Relaxed structures from a DFT study of SiHCl2 adsorbed on Si-terminated tetragonal WSi2(112) precovered with 9.6 CO per nm²

They can include metastable forms and reference structures, such as a clean host or a free molecule. Learned potentials proposed many of the starting structures, and made any amorphous part.

A slab (C12Cl2HO12Si61W24), relaxed in rev-vdW-DF2 with the first 48 atoms held:
112
Lattice="12.8777 0 0 -3.2607 9.6582 0 0 0 25" pbc="T T F"
Si 3.079 3.092 6
Si 9.518 3.092 6
Si -0.154 6.311 6
Si 6.285 6.311 6
Si 3.051 9.531 6
Si 9.49 9.531 6
Si 5.51 2.3 6.67
Si 11.949 2.3 6.67
Si 2.276 5.519 6.67
Si 8.715 5.519 6.67
Si -0.957 8.739 6.67
Si 5.482 8.739 6.67
W 1.479 1.485 7.322
W 7.918 1.485 7.322
W 4.685 4.705 7.322
W 11.124 4.705 7.322
W 1.451 7.924 7.322
W 7.89 7.924 7.322
Si 3.887 0.671 7.973
Si 10.326 0.671 7.973
Si 0.654 3.89 7.973
Si 7.093 3.89 7.973
Si 3.86 7.109 7.973
Si 10.299 7.109 7.973
Si 3.085 3.098 8.643
Si 9.524 3.098 8.643
Si -0.148 6.317 8.643
Si 6.29 6.317 8.643
Si 3.057 9.537 8.643
Si 9.496 9.537 8.643
W 5.493 2.283 9.294
W 11.932 2.283 9.294
W 2.26 5.503 9.294
W 8.699 5.503 9.294
W -0.973 8.722 9.294
W 5.465 8.722 9.294
Si 1.462 1.468 9.946
Si 7.901 1.468 9.946
Si 4.668 4.688 9.946
Si 11.107 4.688 9.946
Si 1.435 7.907 9.946
Si 7.874 7.907 9.946
Si 3.893 0.676 10.616
Si 10.332 0.676 10.616
Si 0.66 3.896 10.616
Si 7.099 3.896 10.616
Si 3.866 7.115 10.616
Si 10.304 7.115 10.616
W 9.494 9.562 11.221
W 3.069 3.082 11.325
W 9.507 3.053 11.316
W -0.137 6.264 11.3
W 6.283 6.332 11.348
W 3.036 9.547 11.284
Si 5.396 8.786 11.82
Si 5.462 2.308 11.865
Si 11.932 2.211 11.988
Si 2.252 5.495 11.995
Si -0.973 8.727 11.986
Si 8.64 5.504 12.109
Si 8.15 7.947 12.445
Si 11.053 4.694 12.505
Si 1.48 1.443 12.594
Si 7.895 1.456 12.618
Si 4.697 4.693 12.649
Si 1.353 7.778 12.917
W 10.395 7.13 13.153
W 10.253 0.643 13.305
W 7.07 3.83 13.335
W 3.881 0.726 13.363
W 0.692 3.829 13.367
W 3.974 7.107 13.375
Si 9.517 3.129 13.828
Si 6.308 7.775 13.799
Si 2.988 9.391 13.786
Si 3.023 2.995 14.025
Si -0.519 5.932 13.991
Si 5.906 1.943 14.429
Si 12.081 1.98 14.591
Si -0.724 8.455 14.598
Si 2.415 5.535 14.685
C 0.563 7.126 14.86
C 9.86 8.32 14.941
C 9.259 0.783 15.021
Si 5.641 5.423 14.957
C 7.669 3.855 15.244
C 3.509 0.789 15.331
Si 9.131 6.555 15.261
C 7.299 7.199 15.306
C 3.985 7.626 15.322
C 10.815 3.267 15.358
C 0.72 3.757 15.383
C 3.477 4.167 15.366
Si 8.172 9.034 15.357
O 1.542 6.638 15.697
O -1.925 8.876 15.687
O 8.699 0.864 16.049
O 4.683 4.432 15.956
O 6.468 6.361 16.108
C 5.998 1.681 16.312
C 12.093 0.91 16.377
O 7.878 3.769 16.399
O 10.664 3.769 16.431
O 4.032 7.925 16.445
O 3.314 0.893 16.484
O 0.694 3.744 16.547
O 6.061 1.498 17.433
O 12.308 1.284 17.473
Si 9.636 6.215 17.546
Cl -1.198 6.425 17.753
H 9.182 5.026 18.294
Cl 8.706 7.851 18.436

A slab (C12Cl2HO12Si61W24), relaxed in rev-vdW-DF2 with the first 48 atoms held:
112
Lattice="12.8777 0 0 -3.2607 9.6582 0 0 0 25" pbc="T T F"
Si 3.079 3.092 6
Si 9.518 3.092 6
Si -0.154 6.311 6
Si 6.285 6.311 6
Si 3.051 9.531 6
Si 9.49 9.531 6
Si 5.51 2.3 6.67
Si 11.949 2.3 6.67
Si 2.276 5.519 6.67
Si 8.715 5.519 6.67
Si -0.957 8.739 6.67
Si 5.482 8.739 6.67
W 1.479 1.485 7.322
W 7.918 1.485 7.322
W 4.685 4.705 7.322
W 11.124 4.705 7.322
W 1.451 7.924 7.322
W 7.89 7.924 7.322
Si 3.887 0.671 7.973
Si 10.326 0.671 7.973
Si 0.654 3.89 7.973
Si 7.093 3.89 7.973
Si 3.86 7.109 7.973
Si 10.299 7.109 7.973
Si 3.085 3.098 8.643
Si 9.524 3.098 8.643
Si -0.148 6.317 8.643
Si 6.29 6.317 8.643
Si 3.057 9.537 8.643
Si 9.496 9.537 8.643
W 5.493 2.283 9.294
W 11.932 2.283 9.294
W 2.26 5.503 9.294
W 8.699 5.503 9.294
W -0.973 8.722 9.294
W 5.465 8.722 9.294
Si 1.462 1.468 9.946
Si 7.901 1.468 9.946
Si 4.668 4.688 9.946
Si 11.107 4.688 9.946
Si 1.435 7.907 9.946
Si 7.874 7.907 9.946
Si 3.893 0.676 10.616
Si 10.332 0.676 10.616
Si 0.66 3.896 10.616
Si 7.099 3.896 10.616
Si 3.866 7.115 10.616
Si 10.304 7.115 10.616
W 9.494 9.562 11.221
W 3.069 3.082 11.325
W 9.507 3.053 11.316
W -0.137 6.264 11.3
W 6.283 6.332 11.348
W 3.035 9.546 11.285
Si 5.396 8.786 11.821
Si 5.462 2.308 11.865
Si 11.932 2.211 11.988
Si 2.252 5.495 11.995
Si -0.972 8.727 11.986
Si 8.64 5.505 12.109
Si 8.151 7.947 12.444
Si 11.053 4.694 12.505
Si 1.481 1.444 12.594
Si 7.895 1.456 12.618
Si 4.697 4.693 12.648
Si 1.355 7.779 12.914
W 10.395 7.13 13.154
W 10.253 0.643 13.305
W 7.071 3.831 13.333
W 3.882 0.727 13.363
W 0.692 3.829 13.367
W 3.975 7.108 13.375
Si 9.519 3.129 13.828
Si 6.309 7.774 13.799
Si 2.989 9.392 13.788
Si 3.023 2.994 14.027
Si -0.519 5.932 13.992
Si 5.908 1.945 14.429
Si 12.082 1.979 14.591
Si -0.724 8.455 14.597
Si 2.415 5.535 14.685
C 0.562 7.127 14.859
C 9.86 8.322 14.941
C 9.256 0.785 15.019
Si 5.642 5.423 14.955
C 7.677 3.861 15.239
C 3.52 0.779 15.332
Si 9.133 6.558 15.263
C 7.301 7.198 15.307
C 3.986 7.625 15.322
C 10.818 3.266 15.358
C 0.72 3.758 15.383
C 3.477 4.167 15.366
Si 8.171 9.034 15.357
O 1.542 6.639 15.696
O -1.925 8.879 15.686
O 8.694 0.866 16.047
O 4.684 4.432 15.955
O 6.468 6.361 16.108
C 5.996 1.706 16.316
C 12.091 0.909 16.378
O 7.889 3.78 16.394
O 10.668 3.769 16.43
O 4.033 7.925 16.445
O 3.334 0.876 16.487
O 0.694 3.745 16.547
O 6.066 1.548 17.44
O 12.307 1.283 17.474
Si 9.644 6.217 17.547
Cl -1.19 6.426 17.744
H 9.193 5.026 18.294
Cl 8.717 7.85 18.445

A slab (C12Cl2HO12Si61W24), relaxed in rev-vdW-DF2 with the first 48 atoms held:
112
Lattice="12.8777 0 0 -3.2607 9.6582 0 0 0 25" pbc="T T F"
Si 3.079 3.092 6
Si 9.518 3.092 6
Si -0.154 6.311 6
Si 6.285 6.311 6
Si 3.051 9.531 6
Si 9.49 9.531 6
Si 5.51 2.3 6.67
Si 11.949 2.3 6.67
Si 2.276 5.519 6.67
Si 8.715 5.519 6.67
Si -0.957 8.739 6.67
Si 5.482 8.739 6.67
W 1.479 1.485 7.322
W 7.918 1.485 7.322
W 4.685 4.705 7.322
W 11.124 4.705 7.322
W 1.451 7.924 7.322
W 7.89 7.924 7.322
Si 3.887 0.671 7.973
Si 10.326 0.671 7.973
Si 0.654 3.89 7.973
Si 7.093 3.89 7.973
Si 3.86 7.109 7.973
Si 10.299 7.109 7.973
Si 3.085 3.098 8.643
Si 9.524 3.098 8.643
Si -0.148 6.317 8.643
Si 6.29 6.317 8.643
Si 3.057 9.537 8.643
Si 9.496 9.537 8.643
W 5.493 2.283 9.294
W 11.932 2.283 9.294
W 2.26 5.503 9.294
W 8.699 5.503 9.294
W -0.973 8.722 9.294
W 5.465 8.722 9.294
Si 1.462 1.468 9.946
Si 7.901 1.468 9.946
Si 4.668 4.688 9.946
Si 11.107 4.688 9.946
Si 1.435 7.907 9.946
Si 7.874 7.907 9.946
Si 3.893 0.676 10.616
Si 10.332 0.676 10.616
Si 0.66 3.896 10.616
Si 7.099 3.896 10.616
Si 3.866 7.115 10.616
Si 10.304 7.115 10.616
W 3.077 3.084 11.332
W 9.514 3.076 11.312
W -0.151 6.271 11.29
W 6.285 6.294 11.282
W 9.486 9.549 11.254
W 3.038 9.556 11.269
Si 5.473 2.311 11.854
Si 11.946 2.258 11.929
Si 2.273 5.529 11.943
Si 5.486 8.729 11.928
Si -1.014 8.703 12.027
Si 8.649 5.53 12.052
Si 11.048 4.737 12.505
Si 1.492 1.438 12.592
Si 7.907 1.437 12.579
Si 4.722 4.729 12.717
Si 8.022 7.979 12.657
Si 1.327 7.781 12.912
W 10.288 0.711 13.239
W 10.362 7.099 13.232
W 3.877 7.169 13.175
W 7.126 3.779 13.326
W 3.864 0.738 13.378
W 0.776 3.879 13.367
Si 9.603 3.095 13.839
Si 6.27 6.879 13.769
Si 2.977 9.373 13.791
Si 3.139 3.062 13.986
Si -0.522 5.918 14.064
Si 5.913 1.915 14.395
Si -0.673 2.144 14.415
Si 2.505 5.606 14.636
Si -0.701 8.433 14.651
C 0.615 7.137 14.839
C 9.263 0.465 14.931
Si 8.706 9.583 14.904
C 7.853 3.489 15.186
C 3.705 4.305 15.235
C 4.196 7.404 15.15
C 9.893 8.222 15.162
C 3.414 0.909 15.324
Si 6.294 5.164 15.291
C 10.93 3.204 15.398
C 0.95 3.668 15.358
Si 9.417 6.464 15.625
O 1.634 6.686 15.656
O 4.848 4.538 15.941
O -1.803 8.719 15.873
O 8.702 0.373 15.951
C 6.001 1.522 16.255
O 8.097 3.167 16.314
O 4.364 7.527 16.3
C 7.555 6.039 16.436
O 3.174 1.081 16.459
O 0.981 3.504 16.513
O 10.749 3.606 16.505
C 11.589 0.538 16.658
O 5.988 1.164 17.336
O 7.441 6.398 17.583
O 11.392 0.894 17.726
Cl -0.442 6.055 17.786
Si 10.385 6.291 17.812
H 9.805 5.171 18.592
Cl 10.02 8.033 18.869

A slab (C12O12Si60W24), relaxed in rev-vdW-DF2 with the first 48 atoms held:
108
Lattice="12.8777 0 0 -3.2607 9.6582 0 0 0 25" pbc="T T F"
Si 3.079 3.092 6
Si 9.518 3.092 6
Si -0.154 6.311 6
Si 6.285 6.311 6
Si 3.051 9.531 6
Si 9.49 9.531 6
Si 5.51 2.3 6.67
Si 11.949 2.3 6.67
Si 2.276 5.519 6.67
Si 8.715 5.519 6.67
Si -0.957 8.739 6.67
Si 5.482 8.739 6.67
W 1.479 1.485 7.322
W 7.918 1.485 7.322
W 4.685 4.705 7.322
W 11.124 4.705 7.322
W 1.451 7.924 7.322
W 7.89 7.924 7.322
Si 3.887 0.671 7.973
Si 10.326 0.671 7.973
Si 0.654 3.89 7.973
Si 7.093 3.89 7.973
Si 3.86 7.109 7.973
Si 10.299 7.109 7.973
Si 3.085 3.098 8.643
Si 9.524 3.098 8.643
Si -0.148 6.317 8.643
Si 6.29 6.317 8.643
Si 3.057 9.537 8.643
Si 9.496 9.537 8.643
W 5.493 2.283 9.294
W 11.932 2.283 9.294
W 2.26 5.503 9.294
W 8.699 5.503 9.294
W -0.973 8.722 9.294
W 5.465 8.722 9.294
Si 1.462 1.468 9.946
Si 7.901 1.468 9.946
Si 4.668 4.688 9.946
Si 11.107 4.688 9.946
Si 1.435 7.907 9.946
Si 7.874 7.907 9.946
Si 3.893 0.676 10.616
Si 10.332 0.676 10.616
Si 0.66 3.896 10.616
Si 7.099 3.896 10.616
Si 3.866 7.115 10.616
Si 10.304 7.115 10.616
W 9.497 9.558 11.236
W 3.073 3.076 11.328
W 9.504 3.062 11.31
W -0.124 6.262 11.285
W 3.022 9.536 11.306
W 6.274 6.334 11.358
Si 5.389 8.796 11.818
Si 5.461 2.31 11.869
Si 11.938 2.205 12.002
Si 2.254 5.479 11.989
Si -0.985 8.738 11.984
Si 8.645 5.489 12.08
Si 8.148 7.926 12.442
Si 11.066 4.696 12.531
Si 1.482 1.443 12.602
Si 7.889 1.462 12.623
Si 4.688 4.694 12.661
Si 1.398 7.853 12.746
W 10.404 7.103 13.125
W 10.257 0.648 13.333
W 3.887 0.709 13.378
W 0.695 3.829 13.364
W 7.069 3.847 13.35
W 3.934 7.115 13.386
Si 9.487 3.123 13.811
Si 6.289 7.778 13.779
Si 2.985 9.407 13.823
Si 3.025 2.997 14.028
Si -0.434 5.987 13.952
Si 5.905 1.966 14.446
Si -0.679 8.411 14.623
Si 11.979 2.078 14.677
Si 2.381 5.542 14.693
C 9.231 0.814 15.026
Si 5.609 5.451 14.969
Si 9.124 6.608 15.121
C 0.414 7.011 15.172
C 3.531 0.8 15.345
C 10.762 3.514 15.269
C 7.686 3.98 15.252
C 7.277 7.224 15.322
C 3.95 7.646 15.33
C 9.838 8.299 15.254
C 0.715 3.714 15.378
C 3.462 4.176 15.365
Si 8.117 9.069 15.416
O -1.911 8.952 15.679
O 1.533 6.602 15.803
O 8.657 0.928 16.045
O 4.659 4.463 15.972
O 6.438 6.407 16.116
O 10.69 4.317 16.163
C 5.989 1.791 16.334
O 7.938 3.967 16.401
O 3.35 0.908 16.499
C 11.949 0.97 16.469
O 0.689 3.71 16.544
O 3.999 7.949 16.452
O 6.082 1.718 17.465
O 12.159 1.316 17.577
